Computed values

YZrN2 (R-3m, No. 166); DFT (r2SCAN); mean atomic volume 13.1 Å3/atom